First-principles data

r2SCAN run on MgMo3SeS3 (space group P-1) finished: E_form = -0.95 eV per atom
r2SCAN run on Cs3AsO4 (space group Fmm2) finished: E_form = -1.80 eV per atom; vs measured: Cs3AsO4 (phase not stated): formation enthalpy = -1668.5 kJ/mol (298.15 K)
PBE run on hexagonal KHfS2 (space group P6_3/mmc) finished: E_form = -1.44 eV per atom
r2SCAN run on cubic Th3AlC (space group Pm-3m) finished: E_form = -0.28 eV per atom
HSE06 run on tetragonal KLaTiO4 (space group P4/nmm) finished: E_form = -3.10 eV per atom
r2SCAN+rVV10 run on rhombohedral Li2PrBr3 (space group R3m) finished: E_form = -1.63 eV per atom
r2SCAN run on LiTaO3 (space group Pnna) finished: E_form = -2.91 eV per atom; vs measured: LiTaO3 (hexagonal, R3c): formation enthalpy = -1419.2 kJ/mol (298 K)
r2SCAN+rVV10 run on Na2LiGa3Te6 (space group Fdd2) finished: E_form = -0.68 eV per atom
r2SCAN run on tetragonal PbLaO2Cl (space group I4mm) finished: E_form = -2.58 eV per atom
r2SCAN+rVV10 run on triclinic Lu4Nb3VO16 (space group P1) finished: E_form = -3.43 eV per atom
rev-vdW-DF2 run on rhombohedral PtTe (space group R-3m) finished: E_form = -0.27 eV per atom
r2SCAN run on tetragonal BaAc2PdO5 (space group P4/mbm) finished: E_form = -2.83 eV per atom